First-principles data

## AlF2 adsorbed on Mo(111)
rev-vdW-DF2 results
remark: this method missed its lab check
formation energy (against Al(s), HF(g) and H2(g)): -4.91 eV

## dissociative attachment process e + SiHI2 → H⁻ + SiI2 in the gas phase
PBE0-D3(BJ)//ωB97X-D3(BJ) results
remark: not checked against measurements
thermochemical threshold energy at 0 K: 1.57 eV

## amorphous-phase HfO2, θ(F) = 6.7 nm⁻², top Hf atom (originally bonded to 5 F and 1 O) carrying 2 PMe3, 1.19 nm² surface cell
r²SCAN+rVV10 results
remark: a state may be metastable; crowded by its periodic images; one patch of a glass that a learned potential made; the surface is metastable, as it has a lower form
Bader charge of the Hf atom: 2.68 e
total Bader charge of the ligands: 0.35 e
outward displacement of the Hf atom: 0.89 Å
length of the Hf atom's shortest bond to the surface: 2.00 Å
number of the Hf atom's remaining bonds to the surface: 4

## interstitial H near the interface of amorphous SiO2 on amorphous InGaZnO4 (model 2), 1.5 Å into the amorphous SiO2 from interface 1, bonded to 1 O at charge +1, bonded to 1 O at charge -1
r2SCAN results
remark: one site in one model; one charge is only metastable; includes a wider rearrangement of the stack; the H stays a proton, with its electrons on the stack's own atoms; its depth differs with its charge; the same calculation in HSE06 missed its lab check
transition level above valence band of amorphous InGaZnO4 (+1/-1): 2.51 eV

## Pca2₁ ZrO2 with 6.25% Si on the cation sites, polar-phase (001) in-plane lattice, ε_∥ = -3%, this phase in its lowest-energy epitaxial orientation, single quasirandom Zr30Si2O64 supercell
r²SCAN+rVV10 results
volume per cation site: 33.71 Å³
mean in-plane stress (positive if tensile): -2.6 GPa

## carborundum (SiC) (space group P63mc, No. 186), 90° basal-plane Shockley partial, 4H polytype, Burgers vector 1/3⟨1-100⟩, line along ⟨11-20⟩, glide plane (0001), core structure: glide set, with the single-period reconstruction, dipole array with cores 19 Å apart
HSE06 on r²SCAN geometries results
remark: the same calculation in r2SCAN missed its lab check
core energy above that of the lowest structure in r2SCAN (mean of the C and Si cores): 0.077 eV/Å

## tungsten silicide (WSi2) (space group I4/mmm, No. 139), Au impurity, Δμ_i ≤ 0 and vacancy E_f ≥ 0 as the only bounds on the rich limits, no limits from other compounds
RPBE on r²SCAN geometries results
remark: not checked against measurements; may not be converged with the cell's size; this route is in doubt
equilibrium activation energy of diffusion as an interstitial, from its most stable site (W-rich): 5.68 eV
equilibrium activation energy of diffusion as an interstitial, from its most stable site (Si-rich): 5.22 eV

## gaseous TiCpF2⁻, triplet, anion of: (cyclopentadienyl)difluorotitanium
ωB97M-V//ωB97X-D3(BJ) results
remark: the singlet is spin-contaminated, so the true gap may differ much; a ground state's spin is unsure
electronic energy of the singlet relative to the triplet: 0.09 eV

## charge-compensated Gd/Ce co-doped polar orthorhombic HfO2 (Pca2_1) with Gd on 12.5% and Ce on 6.25% of cation sites and vacancies on 3.12% of O sites, zero external stress, one Hf26Gd4Ce2O62 SQS supercell, one domain, index 1 for the long axis and 3 for the polar axis, pointing along P relative to fluorite
r2SCAN results
remark: not checked against measurements; the polar phase is strongly distorted
elastic constant C11: 346 GPa
elastic constant C22: 400 GPa
elastic constant C33: 390 GPa
elastic constant C23: 134 GPa
elastic constant C13: 109 GPa
elastic constant C12: 128 GPa

## NH2 on the (111) surface of rhodium precovered with 6.0 chlorine atoms per nm², surface cell area 1.01 nm²
rev-vdW-DF2 results
remark: this method missed its lab check on clean surfaces
formation energy (against NH3(g) and H2(g)): -0.23 eV
change in adsorption energy from the clean surface (positive if weaker): 0.25 eV

## gaseous NiMe2(cod), cod: 1,5-cyclooctadiene
PBE0-D3(BJ) results
shortest Ni-C distance (centre to ligand): 1.921 Å
longest Ni-C distance (centre to ligand): 2.157 Å
intrinsic atomic orbital charge on the central Ni: 0.77 e
Bader charge on the central Ni: 0.57 e

## the reaction MoOI* → MoI* + O* on Si-terminated hexagonal MoSi2(10-11)
harmonic transition-state theory on RPBE//rev-vdW-DF2 results
log10 of the forward rate constant in s⁻¹ (200 °C): 10.5
log10 of the forward rate constant in s⁻¹ (300 °C): 10.9
log10 of the forward rate constant in s⁻¹ (400 °C): 11.2
log10 of the backward rate constant in s⁻¹ (300 °C, per site at unit coverages): 8.4

## clean Si(111)-2×2 with adatoms, band of the bend of SiH bonded to four Si (2 modes per cell) at the reacting site after the step SiH4(g) → SiH3* + H* (at an adatom and the nearest rest atom (bare Si and bare Si)), 1.5 nm² cell
PBEsol results
remark: not checked against measurements; the product may have lower forms; rough, from few k-points
infrared intensity (per cell, summed over both in-plane directions): 650 km/mol

## SiO2 on Si0.75Ge0.25(001) pseudomorphic to Si, Si dangling bond (backed by two Si and one Ge, a centre of the Pb family) near the interface, 0.9 Å into the Si0.75Ge0.25 from interface 1, total charge 0, reaction: Si-H + H2O → Si-OH + H2
HSE06 results
remark: one path at one site in one model; an end point may not be fully relaxed; not checked against measurements
energy of the transition state relative to the neutral passivated site alone and H2O in the gas: 1.65 eV
energy of the final state relative to the neutral passivated site alone and H2O in the gas: -0.14 eV

## hydroxylated α-Al2O3(1-102), with 4.1 terminal OH and 4.1 bridging OH per nm², recoil ejection of OH from the surface, kick along the outward normal to the group OH as a whole, which has 1 O-Al bond to the surface and whose O lies 0.75 Å below the highest atom, 1.22 nm² cell at 0 K, one trajectory after a recoil of 6.946 eV
r²SCAN molecular dynamics results
force pulling the OH back (at 6.26 fs): 3.45 eV/Å
force pulling the OH back (at 13.44 fs): 2.89 eV/Å
force pulling the OH back (at 21.89 fs): 2.06 eV/Å
force pulling the OH back (at 30.89 fs): 1.46 eV/Å
force pulling the OH back (at 42.89 fs): 0.69 eV/Å

## splitting of the silicon model compound Si(SiH3)2(OH)-SiH3 at the Si-Si bond by HF in water, 1 further explicit water, etchant at 1 mol/L, associative path
ωB97M-V/SMD//B3LYP-D4 results
remark: this method missed its lab check; no saddle was found, so a constrained structure stands in for it
Gibbs energy of the second transition state relative to the separated reactants (Si-Si breaks and H transfer, 25 °C): 136.0 kJ/mol